We ran r²SCAN on a Ga atom (bonded to 4 O; 2.45 Å from the defect) at interstitial H (charge -1; as H on metal; nearest metals Ga at 1.5 Å, Ga at 2.5 Å, Zn at 2.8 Å, Ga at 3.3 Å and Ga at 3.4 Å) in InGaZnO4 (amorphous, low density, 5.53 g/cm³) (remark: such values missed their lab check; a learned potential made the glass; usually not the lowest form at this charge; includes a lasting rearrangement of the glass) and found that its quadrupole coupling C_Q of ⁷¹Ga is 11.7 MHz and its field-gradient asymmetry η is 0.51.

We ran PBEsol on the band of the antisymmetric Si-H stretch of SiH2 bonded to C and Si (one mode per cell) at the reacting site before the step SiH2CH3* → SiH* + CH4(g) (at two bonded surface atoms (Si-SiH2CH3 and Si-H)) on otherwise hydrogen-covered silicon (110) face (in-plane cell area of 1.3 nm²) (remark: not checked against measurements; rough, from few k-points) and found that its infrared intensity (per cell, summed over both in-plane directions) is 160 km/mol.

We ran r2SCAN+rVV10 on polar orthorhombic (Pca21) Hf0.5Zr0.5O2 with Y on 6.25% of the cation sites and F on 3.12% of the anion sites (stress-free, single Hf15Zr15Y2O62F2 special quasirandom structure, lowest-barrier path found without constraints for polarization reversal in 32 formula units) (remark: not checked against measurements) and found that its switching barrier is 47.6 meV per formula unit.

We ran harmonic transition-state theory on r2SCAN+rVV10//rev-vdW-DF2 on the reaction CHC* → CH* + C* on N-terminated ε-TaN(10-11) (remark: the same calculation in rev-vdW-DF2 missed its lab check on barriers) and found that its log10 of the forward rate constant in s⁻¹ (200 °C) is -12.9, its log10 of the forward rate constant in s⁻¹ (300 °C) is -8.3, its log10 of the forward rate constant in s⁻¹ (400 °C) is -5.1 and its log10 of the backward rate constant in s⁻¹ (300 °C, per site at unit coverages) is -8.0.